Calculations on a zinc-for-germanium substitution (site 3 of 3) in CaGe$_{2}$O$_{5}$ (P$\bar{1}$) (1 in 8) with DFT-PBEsol yield a substitution energy of 4.57 eV.

With hybrid DFT (HSE06), we obtain for a tantalum-for-zinc substitution in LN-type ZnSnO$_{3}$ (1 in 8) (remark: doubtful: it includes the strain energy of another functional's geometry) a substitution energy of 0.23 eV.

With r²SCAN+SOC, we obtain for Zn substituting for Al (next to 12 Al) in NiAl7 (Fm-3m) (1 in 28) a substitution energy of 0.25 eV.

With DFT (r2SCAN), we obtain for a tin-for-germanium substitution (9-fold site) in scandium nickel germanide ScNi$_{6}$Ge$_{4}$ (P$\bar{6}$m2) (1 in 12) a substitution energy of 1.15 eV.

With r²SCAN+SOC, we obtain for Hf substituting for Ta (next to 12 Co, 1 Ta and 3 W) in Ta3WCo8 (P3m1) (1 in 9) (remark: doubtful: it includes the strain energy of another functional's geometry) a substitution energy of -0.13 eV.

With MS-PBEl, we obtain for a calcium-for-hafnium substitution in hafnium silicide HfSi$_{2}$ (C2/c) (1 in 10) (remark: doubtful: it includes the strain energy of another functional's geometry) a substitution energy of 1.78 eV.

With r²SCAN+D3(BJ)-ATM, we obtain for an aluminum-for-carbon substitution in CdCN$_{2}$ (R$\bar{3}$m) (1 in 16) a substitution energy of 2.78 eV.

Calculations on a bismuth-for-tin substitution in tantalum tin selenide TaSnSe$_{2}$ (P$\bar{6}$m2) (1 in 9) with DFT-PBEsol (remark: doubtful) yield a substitution energy of 0.06 eV.

Calculations on a zinc-for-aluminum substitution (13-fold site) in Ti-Ir-Al compound Ti$_{6}$Ir$_{7}$Al$_{16}$ (Fm$\bar{3}$m) (1 in 16) with r²SCAN+D3(BJ)-ATM+SOC yield a substitution energy of 1.14 eV.

With r²SCAN+rVV10, we obtain for a sulfur-for-silicon substitution (11-fold site) in iron aluminum silicide Fe$_{3}$Al$_{2}$Si$_{3}$ (P$\bar{1}$) (1 in 12) a substitution energy of 1.38 eV.

With OFR2, we obtain for a hafnium-for-zirconium substitution (14-fold site) in Zr-Ru-Bi compound Zr$_{6}$RuBi$_{2}$ (P31m) (1 in 18) (remark: doubtful: it includes the strain energy of another functional's geometry) a substitution energy of 0.06 eV.

With DFT (r2SCAN), we obtain for an iodine-for-selenium substitution (site 1 of 8) in a sheet of hafnium tantalum titanium selenide HfTa$_{2}$TiSe$_{8}$ (1 in 32) a substitution energy of 0.04 eV.